DFT results

| Formula | Symmetry | Case | Method | Remark | Result |
|---|---|---|---|---|---|
| carbon disulphide (CS2) | No. 136 | pressurized to 4 GPa | optB88-vdW | - | cell volume per atom 20.1 Å3/atom |
| GaInPu2 | No. 123 | - | BEEF-vdW | - | computed band gap 0.00 eV |
| CsNa2OSe3Ta | No. 8 | pressurized to 1 GPa | DFT-LDA | - | conduction-band effective mass 1.37 m0 |
| CdHgMgSe4Zn | No. 25 | - | GGA-PBEsol | - | heat of formation -0.64 eV per atom |
| Hf2Zr2Se7Te | Cm | +1% uniaxial strain along [001] | r²SCAN+D3(BJ) | - | unit-cell edge length a 26.04 Å; b lattice parameter 3.784 Å; cell parameter along the c axis 6.637 Å; crystal density 6.413 g cm⁻³; mean NN distance 2.691 Å; min. Zr–1NN distance 2.670 Å |
| As5P | - | 2D slab, isotropic in-plane strain of +1.5% | DFT-LDA | doubtful | IP 4.41 eV |
| titanium(IV) sulfide (TiS2) | - | 2D slab, isotropic in-plane strain of +2% | GGA-PBEsol | - | IP 5.82 eV |
| Hf2TiMo3C2 | P3m1 | - | RPA@PBEsol | doubtful: it includes the strain energy of another functional's geometry | heat of formation -0.15 eV per atom |